CdHg4Te5 (I-4), neutral interstitial tellurium, simulation box of 30 atoms | DFT-HSE06 | theoretical largest eigenvalue gap in the neighborhood of the Fermi level 0.601 eV | theoretical gap between the highest occupied and lowest unoccupied levels 0.601 eV [measured: undoped Hg0.8Cd0.2Te (alloy, F-43m): band gap 0.16 eV (298 K, optical absorption)]
Ni2SeS3, neutral Se vacancy in a sheet, 36-atom cell | OFR2 (remark: doubtful: the result may owe much to the strain of another method's geometry) | theoretical largest eigenvalue gap in the neighborhood of the Fermi level 0.390 eV | theoretical gap between the highest occupied and lowest unoccupied levels 0.390 eV
SbTeBr (P3m1), sulfur atom occupying a tellurium lattice site, 1/9 substitution | HSE06+D3(BJ) | theoretical largest eigenvalue gap in the neighborhood of the Fermi level 1.309 eV | theoretical gap between the highest occupied and lowest unoccupied levels 1.309 eV
In6Se5S (P3m1), phosphorus atom occupying a sulfur lattice site, 1/4 substitution | r2SCAN+rVV10 | theoretical largest eigenvalue gap in the neighborhood of the Fermi level 0.563 eV | theoretical gap between the highest occupied and lowest unoccupied levels 0.000 eV